LiMgAs in Pnma; PET-OMAD-S (machine-learned potential); B_0 46 GPa
zirconium disulphide (ZrS2) in P-3m1, -2.25% equibiaxial strain in (0001); PBE+D3(BJ); V/N 21 Å³ per atom